Relaxed structures from a DFT study of interstitial H near the interface of GeO2 on Ge(001)

They can include metastable forms and reference structures, such as a clean host or a free molecule. Learned potentials proposed many of the starting structures, and made any amorphous part.

A periodic cell (Ge124H7O63, charge +1), relaxed in r2SCAN:
194
Lattice="11.3532 0 0 0 11.3532 0 0.4811 -0.3806 28.5721" pbc="T T T"
H 4.278 9.363 0.045
O 4.976 4.83 0.086
O 5.806 0.486 0.438
O 3.123 2.821 0.805
O 8.557 8.254 0.755
H 11.102 5.431 0.991
Ge 7.162 1.34 1.231
Ge 2.008 7.454 1.288
Ge 9.741 9.482 1.313
Ge 1.944 1.642 1.443
Ge 4.244 4.029 1.487
Ge 10.133 4.369 1.509
Ge 3.825 9.2 1.479
Ge 7.404 7.132 1.576
Ge 8.551 11.191 2.626
Ge 0.129 2.747 2.726
Ge 2.905 5.631 2.732
Ge 0.152 8.387 2.658
Ge 3.004 11.18 2.73
Ge 5.866 2.753 2.784
Ge 5.697 8.355 2.825
Ge 8.67 5.604 2.979
Ge 10.019 1.262 4.067
Ge 4.448 1.25 4.159
Ge 1.499 4.19 4.172
Ge 10.152 7.032 4.247
Ge 1.471 9.867 4.153
Ge 7.141 9.854 4.153
Ge 7.205 4.152 4.272
Ge 4.359 6.906 4.254
Ge 2.965 2.717 5.525
Ge 8.651 2.682 5.58
Ge 2.914 8.406 5.572
Ge 8.622 8.447 5.562
Ge 11.405 11.247 5.581
Ge 5.762 5.526 5.69
Ge 0.137 5.566 5.669
Ge 5.806 11.239 5.655
Ge 1.51 1.319 6.963
Ge 7.231 1.302 7.048
Ge 10.037 4.124 7.021
Ge 7.215 7.009 7.005
Ge 4.347 9.805 7.012
Ge 10.008 9.838 7.038
Ge 4.335 4.093 7.055
Ge 1.548 6.986 7.058
Ge 11.464 2.714 8.437
Ge 8.607 5.561 8.418
Ge 5.778 8.401 8.447
Ge 11.439 8.392 8.439
Ge 2.918 11.24 8.397
Ge 8.614 -0.113 8.492
Ge 5.779 2.694 8.458
Ge 2.941 5.544 8.481
Ge 4.328 1.277 9.849
Ge 7.175 4.164 9.845
Ge 1.522 9.813 9.832
Ge 10.048 1.311 9.885
Ge 1.502 4.119 9.892
Ge 4.381 6.965 9.883
Ge 10.018 6.965 9.859
Ge 7.175 9.823 9.901
Ge 5.715 -0.123 11.314
Ge 11.471 -0.15 11.272
Ge 2.936 2.687 11.301
Ge 8.606 2.773 11.26
Ge 5.765 5.534 11.326
Ge 11.428 5.548 11.302
Ge 2.953 8.405 11.278
Ge 8.591 8.365 11.292
Ge 7.115 1.404 12.638
Ge 1.547 1.218 12.712
Ge 4.316 4.118 12.747
Ge 9.985 4.164 12.744
Ge 1.531 6.982 12.674
Ge 7.175 6.959 12.742
Ge 10.055 9.78 12.668
Ge 4.315 9.8 12.784
Ge 8.546 -0.08 13.903
Ge 11.447 2.666 14.037
Ge 11.499 8.361 14.132
Ge 5.753 2.766 14.227
Ge 2.897 5.551 14.165
Ge 8.548 5.566 14.232
Ge 5.717 8.308 14.209
Ge 2.916 -0.166 14.274
Ge 9.978 1.233 15.339
Ge 7.247 9.834 15.366
Ge 1.443 4.064 15.492
Ge 10.075 6.991 15.577
Ge 4.403 1.228 15.652
Ge 6.925 4.392 15.73
Ge 4.369 6.792 15.711
Ge 1.52 9.692 15.714
Ge 8.737 2.911 16.676
Ge 9.11 8.974 16.675
Ge 10.881 10.808 16.768
Ge 3.114 2.941 16.889
Ge 11.198 5.256 16.894
Ge 5.914 11.111 16.913
O 4.291 4.292 17.12
O 9.817 4.182 17.274
Ge 2.941 8.21 17.337
H 6.764 0.609 17.856
H 4.322 4.521 18.072
Ge 7.517 5.791 18.231
O 11.041 0.294 18.343
O 8.432 2.131 18.272
H 0.389 5.543 18.277
O 8.315 8.748 18.284
Ge 4.573 9.742 18.43
O 2.483 2.61 18.522
O 2.001 7.264 18.591
O 3.85 -0.174 19.213
O 6.039 6.307 19.28
O 10.557 7.516 19.492
O 1.157 9.624 19.545
O 7.433 4.338 19.593
Ge 8.691 2.989 19.754
O 4.289 4.317 19.849
Ge 0.903 7.917 19.81
Ge 9.179 8.586 19.8
O 5.415 8.988 19.823
Ge 11.305 10.85 19.868
O 10.278 3.65 19.966
Ge 2.955 3.153 20.11
O 9.812 10.09 20.428
Ge 5.855 4.741 20.566
Ge 6.225 7.678 20.619
O 1.639 4.028 20.842
O 7.966 7.875 20.829
Ge 4.161 0.304 20.855
O 0.635 0.635 20.971
O 5.872 0.608 21.149
O 3.35 1.82 21.148
O 8.275 2.003 21.113
Ge 11.331 3.842 21.363
O 1.234 7.559 21.486
O 5.954 6.168 21.663
O 5.996 3.511 21.808
Ge 6.716 1.935 21.92
O 3.614 10.344 21.861
O 10.906 5.355 22.075
O 5.709 8.371 22.393
O 10.963 2.627 22.545
Ge 11.633 1.016 22.648
Ge 0.385 6.711 22.785
Ge 4.505 9.533 23.119
O 10.507 -0.159 23.218
Ge 6.088 6.873 23.533
O 10.365 7.53 23.534
O 6.975 1.651 23.606
O 1.7 1.044 23.652
O 7.721 6.196 23.671
O 3.619 3.076 23.789
O 4.546 6.048 23.921
O 1.646 6.321 23.935
O 3.291 8.633 23.969
H 3.942 3.924 24.122
O 5.188 10.796 24.083
O 8.071 10.491 24.337
Ge 6.696 0.192 24.519
Ge 3.165 6.979 24.54
Ge 9.212 6.645 24.558
Ge 2.29 2.363 24.651
Ge 9.681 -0.259 24.773
O 1.016 3.533 24.865
O 6.047 8.083 24.861
O 10.121 5.235 25.052
H 9.667 1.065 25.511
O 10.34 9.759 25.662
Ge 11.287 4.318 25.977
O 8.669 7.557 25.952
O 2.866 1.646 26.132
O 6.531 0.688 26.185
O 3.1 6.838 26.277
Ge 6.989 7.924 26.32
O 1.603 10.343 26.342
O 10.406 3.034 26.793
O 0.48 7.791 26.907
Ge 11.519 9.503 26.898
Ge 2.664 0.182 27.043
O 6.288 6.551 27.135
O 0.914 5.142 27.178
O 6.808 9.392 27.243
O 4.208 10.739 27.262
Ge 1.75 6.684 27.425
Ge 5.943 10.919 27.39
O 8.088 4.362 27.59
Ge 9.326 3.245 28.177
Ge 6.898 5.429 28.346
O 1.818 0.549 28.524
O 8.58 1.666 28.47
O 10.864 9.95 28.462

A periodic cell (Ge124H7O63, charge -1), relaxed in r2SCAN:
194
Lattice="11.3532 0 0 0 11.3532 0 0.4811 -0.3806 28.5721" pbc="T T T"
O 4.988 4.84 0.1
H 4.289 9.376 0.052
O 5.829 0.479 0.413
O 3.134 2.833 0.813
O 8.571 8.265 0.765
H 11.107 5.438 0.995
Ge 7.169 1.341 1.228
Ge 2.015 7.465 1.29
Ge 9.754 9.489 1.341
Ge 1.951 1.654 1.452
Ge 4.254 4.039 1.504
Ge 10.141 4.378 1.523
Ge 3.833 9.212 1.486
Ge 7.413 7.147 1.588
Ge 8.557 11.202 2.64
Ge 0.138 2.757 2.743
Ge 2.912 5.641 2.744
Ge 0.163 8.39 2.678
Ge 3.007 11.188 2.741
Ge 5.875 2.754 2.791
Ge 5.702 8.368 2.836
Ge 8.675 5.614 2.992
Ge 10.027 1.271 4.086
Ge 4.451 1.258 4.175
Ge 1.508 4.201 4.191
Ge 1.48 9.875 4.173
Ge 7.147 9.864 4.171
Ge 7.213 4.155 4.286
Ge 4.364 6.919 4.269
Ge 10.158 7.038 4.269
Ge 2.971 2.727 5.544
Ge 8.66 2.691 5.602
Ge 2.922 8.417 5.596
Ge 8.627 8.457 5.582
Ge 11.412 11.256 5.601
Ge 5.77 5.537 5.702
Ge 0.144 5.574 5.692
Ge 5.809 11.248 5.674
Ge 1.516 1.329 6.989
Ge 7.22 7.018 7.029
Ge 4.354 9.815 7.042
Ge 7.237 1.31 7.07
Ge 4.341 4.108 7.072
Ge 10.046 4.131 7.05
Ge 1.553 6.997 7.084
Ge 10.014 9.846 7.061
Ge 2.925 -0.1 8.424
Ge 8.615 5.572 8.444
Ge 8.616 -0.109 8.516
Ge 5.791 2.716 8.471
Ge 11.472 2.725 8.468
Ge 2.948 5.555 8.504
Ge 5.783 8.406 8.476
Ge 11.441 8.401 8.465
Ge 4.348 1.302 9.863
Ge 10.05 1.316 9.914
Ge 1.513 4.133 9.928
Ge 7.186 4.175 9.874
Ge 4.388 6.967 9.917
Ge 10.026 6.969 9.895
Ge 1.533 9.815 9.859
Ge 7.184 9.824 9.936
Ge 5.719 -0.101 11.32
Ge 11.476 -0.144 11.287
Ge 2.97 2.715 11.325
Ge 8.612 2.782 11.288
Ge 11.442 5.563 11.339
Ge 2.955 8.409 11.3
Ge 8.586 8.351 11.337
Ge 5.776 5.536 11.36
Ge 1.563 1.242 12.708
Ge 7.109 1.424 12.669
Ge 1.558 6.971 12.729
Ge 10.053 9.788 12.692
Ge 4.317 4.154 12.813
Ge 9.986 4.178 12.78
Ge 7.153 6.962 12.808
Ge 4.35 9.805 12.778
Ge 8.561 -0.057 13.909
Ge 11.489 2.682 14.034
Ge 11.5 8.363 14.147
Ge 5.642 8.305 14.237
Ge 2.9 11.162 14.24
Ge 5.742 2.77 14.271
Ge 8.527 5.537 14.28
Ge 2.983 5.647 14.255
Ge 10.077 1.184 15.335
Ge 7.242 9.834 15.323
Ge 1.486 4.089 15.49
Ge 4.379 1.176 15.636
Ge 10.076 6.975 15.593
Ge 1.552 9.669 15.742
Ge 7.032 4.237 15.846
Ge 4.591 6.684 15.908
Ge 8.831 2.789 16.642
Ge 9.11 8.989 16.635
Ge 10.931 10.751 16.738
Ge 3.092 2.866 16.894
Ge 11.201 5.224 16.904
Ge 5.914 11.085 16.896
O 4.382 4.082 17.175
Ge 2.952 8.171 17.241
O 9.812 4.155 17.273
H 6.728 0.622 17.835
H 4.318 4.425 18.086
Ge 7.505 5.728 18.079
O 11.028 0.264 18.322
O 8.509 2.037 18.265
H 0.384 5.519 18.29
O 8.318 8.858 18.259
Ge 4.524 9.719 18.371
O 2.416 2.593 18.535
O 1.981 7.284 18.552
O 3.852 -0.179 19.19
O 6.009 6.237 19.242
O 7.42 4.278 19.53
O 10.546 7.539 19.468
O 1.171 9.644 19.61
Ge 8.687 2.96 19.709
Ge 0.899 7.929 19.77
Ge 9.162 8.604 19.762
O 5.369 8.944 19.776
O 4.24 4.312 19.873
Ge 11.285 10.851 19.856
O 10.266 3.639 19.973
Ge 2.927 3.129 20.11
Ge 5.856 4.724 20.495
Ge 6.215 7.631 20.52
O 9.812 10.08 20.455
Ge 4.165 0.286 20.825
O 7.941 7.886 20.783
O 1.622 3.978 20.9
O 0.591 0.665 20.957
O 3.358 1.799 21.144
O 8.279 1.991 21.095
O 5.874 0.58 21.151
Ge 11.299 3.819 21.372
O 1.228 7.517 21.447
O 5.967 6.152 21.624
O 5.996 3.505 21.764
Ge 6.715 1.932 21.883
O 3.61 10.345 21.855
O 10.882 5.33 22.104
O 5.689 8.354 22.358
Ge 11.619 1.015 22.64
O 10.927 2.618 22.577
Ge 11.731 6.703 22.752
Ge 4.508 9.514 23.09
O 10.536 -0.191 23.24
Ge 6.076 6.857 23.461
O 10.366 7.527 23.523
O 1.688 1.057 23.647
O 6.959 1.65 23.58
O 7.715 6.182 23.643
O 3.631 3.08 23.79
O 4.528 6.035 23.878
O 1.63 6.327 23.924
O 3.286 8.632 23.958
H 3.899 3.972 24.052
O 5.189 10.761 24.087
O 8.069 10.496 24.324
Ge 6.685 0.192 24.489
Ge 9.2 6.638 24.525
Ge 3.16 6.975 24.51
Ge 2.286 2.379 24.633
Ge 9.673 -0.25 24.771
O 6.029 8.042 24.826
O 1.024 3.56 24.864
O 10.094 5.231 25.061
H 9.648 1.089 25.482
O 10.303 9.792 25.718
O 8.655 7.558 25.917
Ge 11.283 4.333 25.971
O 2.861 1.665 26.119
O 6.526 0.69 26.16
O 3.1 6.827 26.252
Ge 6.972 7.91 26.28
O 1.59 10.375 26.341
O 10.416 3.044 26.798
O 0.495 7.814 26.892
Ge 11.519 9.523 26.913
Ge 2.661 0.208 27.04
O 6.291 6.549 27.134
O 0.9 5.166 27.175
O 6.783 9.383 27.199
O 4.203 10.762 27.264
Ge 1.759 6.699 27.415
Ge 5.943 10.921 27.366
O 8.097 4.369 27.603
Ge 9.339 3.255 28.188
Ge 6.908 5.442 28.355
O 1.822 0.581 28.523
O 8.592 1.674 28.471
O 10.899 9.954 28.494

A periodic cell (Ge124H7O63, charge +1), relaxed in HSE06:
194
Lattice="11.3532 0 0 0 11.3532 0 0.4811 -0.3806 28.5721" pbc="T T T"
O 5 4.852 0.138
H 4.327 9.299 0.079
O 5.793 0.567 0.579
O 8.573 8.242 0.818
O 3.155 2.834 0.853
H 11.154 5.433 1.031
Ge 7.201 1.362 1.326
Ge 2.025 7.434 1.309
Ge 9.758 9.479 1.33
Ge 1.965 1.656 1.451
Ge 4.274 4.034 1.526
Ge 10.183 4.367 1.541
Ge 3.853 9.171 1.51
Ge 7.448 7.117 1.664
Ge 0.187 8.398 2.67
Ge 3.042 11.183 2.72
Ge 8.597 11.191 2.664
Ge 0.175 2.751 2.764
Ge 5.907 2.787 2.837
Ge 2.939 5.636 2.763
Ge 5.731 8.355 2.87
Ge 8.736 5.598 3.032
Ge 10.066 1.264 4.095
Ge 4.483 1.257 4.165
Ge 1.546 4.197 4.202
Ge 1.515 9.879 4.157
Ge 7.182 9.86 4.181
Ge 7.255 4.167 4.319
Ge 4.392 6.909 4.287
Ge 10.212 7.046 4.274
Ge 3.019 2.726 5.536
Ge 8.706 2.69 5.603
Ge 2.956 8.425 5.583
Ge 8.675 8.458 5.572
Ge 0.106 11.256 5.595
Ge 5.811 5.543 5.715
Ge 0.197 5.584 5.689
Ge 5.849 11.257 5.664
Ge 1.567 1.333 6.966
Ge 10.099 4.138 7.032
Ge 7.273 7.025 7.009
Ge 4.397 9.823 7.018
Ge 10.063 9.845 7.048
Ge 7.284 1.311 7.059
Ge 4.393 4.1 7.068
Ge 1.604 7.005 7.075
Ge 2.974 -0.089 8.394
Ge 0.181 2.733 8.433
Ge 8.669 5.582 8.41
Ge 0.143 8.411 8.448
Ge 5.842 8.419 8.433
Ge 8.675 -0.099 8.492
Ge 5.846 2.712 8.463
Ge 3.009 5.564 8.478
Ge 4.389 1.3 9.845
Ge 7.263 4.177 9.836
Ge 1.588 9.836 9.828
Ge 10.127 1.321 9.872
Ge 1.578 4.138 9.885
Ge 4.453 6.99 9.866
Ge 10.072 6.98 9.86
Ge 7.235 9.832 9.889
Ge 8.704 2.785 11.235
Ge 3.03 8.44 11.242
Ge 0.196 -0.12 11.265
Ge 5.769 -0.116 11.277
Ge 3.013 2.72 11.3
Ge 5.845 5.554 11.283
Ge 11.497 5.565 11.271
Ge 8.66 8.401 11.29
Ge 7.202 1.391 12.561
Ge 1.604 7.009 12.611
Ge 1.625 1.252 12.712
Ge 4.419 4.162 12.726
Ge 10.109 4.151 12.724
Ge 7.227 6.978 12.708
Ge 10.127 9.821 12.668
Ge 4.378 9.838 12.766
Ge 8.62 -0.034 13.886
Ge 5.841 2.718 14.12
Ge 11.571 2.68 14.075
Ge 2.961 5.603 14.082
Ge 8.687 5.61 14.114
Ge 0.252 8.399 14.077
Ge 5.788 8.38 14.142
Ge 2.987 -0.119 14.273
Ge 7.314 9.866 15.327
Ge 10.06 1.246 15.364
Ge 1.622 4.116 15.488
Ge 7.305 4.14 15.515
Ge 10.213 6.964 15.48
Ge 4.52 1.271 15.64
Ge 4.243 7.066 15.616
Ge 1.542 9.764 15.715
Ge 9.187 8.902 16.532
Ge 10.887 10.768 16.719
Ge 8.969 2.887 16.795
Ge 5.613 5.412 16.754
Ge 6.021 -0.209 16.905
Ge 3.327 3.028 16.909
Ge 11.347 5.283 16.861
O 10.063 4.155 17.306
Ge 2.914 8.405 17.315
O 4.511 4.26 17.488
H 6.906 0.624 17.834
H 7.213 7.055 17.861
O 8.409 8.398 18.093
H 0.58 5.703 18.189
O 6.452 6.548 18.225
O 10.884 0.206 18.313
O 8.44 2.2 18.338
O 2.54 2.451 18.377
Ge 4.657 9.769 18.385
O 2.093 7.441 18.629
O 3.921 -0.249 19.261
O 10.686 7.431 19.481
O 6.766 3.999 19.573
O 5.492 8.805 19.649
Ge 9.197 8.326 19.664
O 1.047 9.712 19.696
Ge 8.243 3.062 19.833
Ge 6.306 7.321 19.939
Ge 0.969 7.984 19.87
Ge 11.052 10.806 19.865
Ge 2.589 2.929 20.051
O 9.63 4.032 20.201
O 3.849 4.113 20.246
O 9.598 9.902 20.286
O 1.101 3.73 20.42
O 7.931 7.513 20.546
Ge 5.483 4.39 20.708
Ge 3.963 0.23 20.927
O 5.513 6.133 20.898
O 11.471 0.697 20.962
O 2.84 1.546 21.072
O 8.011 1.943 21.142
O 5.581 0.752 21.305
Ge 10.969 3.891 21.31
O 1.281 7.594 21.534
O 3.551 10.195 21.878
Ge 6.564 1.929 22.118
O 10.96 5.413 22.104
O 5.881 3.543 22.173
Ge 11.252 1.08 22.649
O 10.693 2.724 22.561
O 5.7 8.348 22.581
Ge 0.456 6.722 22.825
Ge 4.458 9.47 23.174
O 10.1 -0.042 23.257
O 3.402 2.873 23.634
O 10.457 7.535 23.625
O 1.314 0.994 23.659
O 6.976 1.538 23.741
O 7.721 6.409 23.731
Ge 6.135 7.154 23.824
O 1.735 6.258 23.915
O 4.694 6.134 24.017
H 3.934 3.552 24.06
O 3.274 8.612 24.116
O 5.083 10.812 24.088
Ge 2.106 2.235 24.601
Ge 9.254 6.715 24.632
Ge 3.209 6.935 24.591
O 7.95 10.384 24.622
Ge 6.583 0.108 24.651
Ge 9.556 -0.284 24.907
O 0.97 3.513 24.905
O 10.064 5.25 25.127
O 6.064 8.249 25.186
O 10.476 9.777 25.6
H 9.555 0.988 25.73
O 2.808 1.504 26.015
Ge 11.245 4.301 26.005
O 8.74 7.628 26.039
O 6.408 0.666 26.291
O 3.093 6.724 26.317
O 1.692 10.205 26.487
Ge 7.108 8.02 26.553
O 10.374 3.017 26.817
Ge 11.537 9.449 26.917
O 0.478 7.739 26.951
Ge 2.66 0.153 27.089
O 0.875 5.107 27.211
O 6.409 6.609 27.285
Ge 1.743 6.626 27.454
O 6.907 9.462 27.508
O 4.2 10.768 27.459
Ge 5.933 10.936 27.564
O 8.106 4.341 27.687
Ge 9.35 3.225 28.233
Ge 6.944 5.415 28.449
O 10.83 9.916 28.446
O 1.795 0.66 28.513
O 8.613 1.656 28.555

A periodic cell (Ge124H7O63, charge +1), relaxed in HSE06:
194
Lattice="11.3532 0 0 0 11.3532 0 0.4811 -0.3806 28.5721" pbc="T T T"
O 4.964 4.853 0.121
H 4.274 9.332 0.078
O 5.789 0.534 0.551
O 3.126 2.817 0.841
O 8.544 8.239 0.794
H 11.119 5.427 1.02
Ge 7.179 1.347 1.321
Ge 2.01 7.432 1.323
Ge 9.735 9.467 1.324
Ge 1.946 1.642 1.471
Ge 4.244 4.023 1.512
Ge 10.152 4.364 1.544
Ge 3.826 9.181 1.517
Ge 7.415 7.118 1.642
Ge 0.153 8.383 2.671
Ge 3.009 11.175 2.749
Ge 8.569 11.176 2.663
Ge 0.141 2.741 2.762
Ge 5.872 2.769 2.826
Ge 2.911 5.618 2.763
Ge 5.701 8.346 2.865
Ge 8.692 5.593 3.022
Ge 10.032 1.251 4.095
Ge 4.455 1.248 4.178
Ge 1.511 4.184 4.204
Ge 7.151 9.846 4.182
Ge 1.476 9.862 4.166
Ge 7.217 4.152 4.31
Ge 4.36 6.897 4.283
Ge 10.171 7.032 4.274
Ge 2.979 2.712 5.543
Ge 8.664 2.675 5.599
Ge 2.918 8.405 5.586
Ge 8.635 8.442 5.58
Ge 11.417 11.239 5.599
Ge 5.771 5.525 5.711
Ge 0.153 5.567 5.69
Ge 5.815 11.24 5.671
Ge 1.523 1.315 6.971
Ge 10.053 4.12 7.033
Ge 7.226 7.004 7.011
Ge 4.355 9.804 7.022
Ge 7.245 1.297 7.064
Ge 4.353 4.087 7.071
Ge 1.561 6.988 7.078
Ge 10.021 9.831 7.054
Ge 2.926 -0.112 8.398
Ge 11.483 2.711 8.437
Ge 8.616 5.558 8.413
Ge 5.793 8.394 8.439
Ge 5.8 2.694 8.468
Ge 2.962 5.544 8.482
Ge 11.45 8.392 8.453
Ge 8.631 11.236 8.5
Ge 4.34 1.279 9.845
Ge 1.54 9.816 9.838
Ge 10.076 1.304 9.886
Ge 1.526 4.117 9.884
Ge 7.211 4.155 9.85
Ge 4.4 6.966 9.879
Ge 10.017 6.959 9.855
Ge 7.188 9.809 9.89
Ge 5.718 -0.143 11.273
Ge 11.495 -0.144 11.275
Ge 2.958 2.695 11.297
Ge 8.647 2.761 11.255
Ge 5.79 5.529 11.3
Ge 11.436 5.54 11.261
Ge 2.971 8.412 11.258
Ge 8.607 8.373 11.293
Ge 7.137 1.357 12.573
Ge 1.522 6.981 12.614
Ge 1.573 1.232 12.718
Ge 4.351 4.131 12.734
Ge 10.057 4.139 12.733
Ge 7.18 6.955 12.721
Ge 10.071 9.792 12.676
Ge 4.335 9.81 12.767
Ge 8.557 -0.074 13.894
Ge 5.773 2.683 14.126
Ge 11.514 2.66 14.08
Ge 2.876 5.577 14.075
Ge 8.636 5.587 14.134
Ge 11.534 8.369 14.099
Ge 5.731 8.35 14.155
Ge 2.934 -0.154 14.266
Ge 9.997 1.221 15.354
Ge 7.268 9.825 15.357
Ge 1.553 4.092 15.508
Ge 7.204 4.136 15.496
Ge 10.137 6.962 15.532
Ge 4.189 7 15.591
Ge 4.445 1.225 15.651
Ge 1.503 9.734 15.716
Ge 9.123 8.9 16.627
Ge 8.865 2.864 16.746
Ge 10.864 10.768 16.72
Ge 5.573 5.419 16.781
Ge 3.275 3.005 16.912
Ge 11.267 5.256 16.881
Ge 5.966 11.109 16.92
O 9.935 4.158 17.246
Ge 2.882 8.346 17.307
O 4.513 4.165 17.428
H 6.836 0.606 17.847
H 6.998 6.78 18.039
H 0.45 5.622 18.247
O 6.131 6.386 18.201
O 8.337 8.493 18.21
O 11.022 0.272 18.283
O 8.408 2.177 18.321
Ge 4.604 9.741 18.427
O 2.539 2.558 18.462
O 1.995 7.376 18.582
O 3.907 -0.207 19.26
O 10.591 7.499 19.566
O 7.058 4.179 19.655
Ge 9.166 8.506 19.741
O 1.101 9.683 19.662
Ge 8.42 3.069 19.809
Ge 0.92 7.964 19.841
O 5.381 8.874 19.813
Ge 11.189 10.871 19.829
Ge 2.81 3.104 20.089
O 9.947 3.848 20.071
O 4.088 4.298 20.153
O 9.684 10.08 20.278
O 1.394 3.915 20.674
Ge 5.708 4.511 20.71
Ge 6.232 7.785 20.796
O 7.959 7.889 20.842
Ge 4.087 0.306 20.9
O 0.391 0.695 20.953
O 3.145 1.739 21.124
O 8.147 1.976 21.141
O 5.752 0.648 21.31
Ge 11.14 3.869 21.335
O 5.783 6.177 21.26
O 1.27 7.557 21.502
O 3.609 10.287 21.883
Ge 6.675 1.924 22.067
O 5.935 3.5 22.113
O 10.907 5.376 22.141
O 5.755 8.346 22.53
Ge 11.432 1.054 22.631
O 10.824 2.679 22.556
Ge 0.43 6.708 22.79
O 10.296 -0.102 23.215
Ge 4.468 9.552 23.182
O 10.441 7.527 23.604
O 1.487 1.007 23.655
O 7.039 1.573 23.718
O 7.731 6.324 23.715
O 3.5 2.958 23.761
Ge 6.143 7.022 23.826
O 1.712 6.284 23.904
O 4.658 6.107 23.985
O 3.33 8.599 24.05
O 5.182 10.794 24.123
H 4.031 3.598 24.242
O 8.037 10.415 24.532
Ge 6.687 0.148 24.636
Ge 2.176 2.271 24.647
Ge 9.271 6.686 24.621
Ge 3.184 6.935 24.577
Ge 9.659 -0.291 24.838
O 0.969 3.494 24.908
O 10.078 5.238 25.14
O 6.086 8.215 25.088
H 9.657 1.003 25.63
O 10.478 9.747 25.604
Ge 11.258 4.286 26.019
O 8.726 7.615 25.999
O 2.813 1.544 26.092
O 6.491 0.668 26.281
O 3.098 6.753 26.299
Ge 7.093 7.993 26.506
O 1.687 10.221 26.456
O 10.372 3.014 26.83
O 0.495 7.735 26.939
Ge 11.548 9.444 26.921
Ge 2.668 0.144 27.1
O 0.906 5.1 27.202
O 6.39 6.57 27.204
O 6.886 9.437 27.438
O 4.225 10.749 27.363
Ge 1.755 6.627 27.464
Ge 5.948 10.932 27.526
O 8.076 4.323 27.673
Ge 9.326 3.219 28.235
Ge 6.912 5.408 28.422
O 10.831 9.902 28.444
O 1.808 0.579 28.545
O 8.595 1.647 28.551
